{"compound": "Cs2TeI4", "space_group": "I4/mmm", "system": "neutral Cs monovacancy (VCs), 28-atom cell", "method": "r²SCAN", "mean outward shift of the defect site's first shell of neighbours [Å]": 0.019, "largest shift of a host atom [Å]": 0.066}
{"compound": "tin oxide (Sn2O3)", "space_group": "R-3", "system": "freestanding sheet, 1 layer", "method": "LDA", "electron affinity [eV]": 2.7}
{"compound": "La2SbTe3 (100)", "space_group": "P4/nmm", "system": "4.4 Å film", "method": "r²SCAN", "surface energy [J/m²]": 0.5}
{"compound": "Ir3RhCo4Al8", "space_group": "P4/mmm", "method": "MACE-MPA-0 (machine-learned potential)", "elastic constant C44 [GPa]": 132.1, "highest zone-centre vibration of the computed cell [cm⁻¹]": 409.3, "energy of mixing from RhCoAl2 and IrCoAl2 in the P4/mmm structure [meV/atom]": -3.885, "Poisson's ratio (Hill average)": 0.279, "longitudinal speed of sound in a polycrystal [km/s]": 6.233, "transverse speed of sound in a polycrystal [km/s]": 3.451}